Simulation summary

Within GGA-PBEsol, Sr3Mg2 in P4/mmm, no. 123 is found to have a formation enthalpy of -0.05 eV atom⁻¹.

Within GGA-PBEsol, P substituting for O in CaOF in C2/m (1 in 8) is found to have a total magnetic moment per cell of 1 Bohr magnetons and a maximum local spin moment of 0.147 Bohr magnetons.